Calculated properties

When Ta<sub>3</sub>V<sub>5</sub>O<sub>15</sub> (P-1) is calculated with r²SCAN+U, the formation energy is -2.83 eV per atom. We ran r²SCAN+rVV10 on a (021)-oriented surface of Ba<sub>3</sub>Ge (Cmcm) and found that its surface formation energy is 0.44 J/m². We ran r²SCAN+D4 on Ge2SeS (P21/m) and found that its energy above the lowest-energy combination of other phases is 24 meV atom⁻¹. When θ-CuAl<sub>2</sub> is calculated with r²SCAN+rVV10, the density is 4.54 g/cm^3, the energy above the lowest-energy combination of other phases is 43 meV atom⁻¹, the atomisation energy per atom is 4.03 eV per atom and the density of states at the Fermi level is 0.32 per eV per atom. Measurements on it find a density of 4.357 g/cm³ (C16).